Computed values

Q: What does rev-vdW-DF2 give for H_Mo in MoSi₂(112) (tetragonal, Si-terminated, site depth 5.0 Å) (H sits at the side of the vacancy, whose formation is included) (remark: this method missed its lab check on pure metals)?
A: The substitution energy (H taken from gaseous ½ H2, Mo returned to solid Mo) is 3.85 eV.